compound	case	theory	valence band maximum below the vacuum level [eV]
BiSbSe2Te	free-standing 2D crystal, +2% in-plane biaxial strain	DFT-LDA	5.79